r2SCAN molecular dynamics gives a recoiling Si atom in Si in Fd-3m (bonded to 4 Si, 144-atom cell at 0 K, kicked along [1 0.47 0.85], 16° from pointing at a bonded neighbour, on a line that passes 0.7 Å from the Si atom 2.3 Å ahead) (remark: not checked against measurements; may be too low, as the damage wasn't relaxed) an E$_d$ (any lasting lattice damage) of 13.7 eV and a minimum recoil energy to create a vacancy–interstitial pair of either the recoiling atom or another atom of 13.7 eV.